InGaZnO$_4$ quenched into the amorphous state at 270 K ps⁻¹, O atom (neighbours Ga at 1.83 Å (which has 4 O), Zn at 1.96 Å (4 O), In at 2.13 Å (6 O)), defect-free, quenched sample 1, 1 eV broadening, energy scale calibrated to ZnO's measured peak; r2SCAN with a full core hole (remark: not checked against measurements; a learned potential made the glass); absolute height of the 1st of 3 peaks in the oxygen K-edge absorption spectrum: 1.19 Mb; O K-edge absorption cross section at the 2nd of 3 peaks: 0.76 Mb; O K-edge absorption cross section at the 3rd of 3 peaks: 0.79 Mb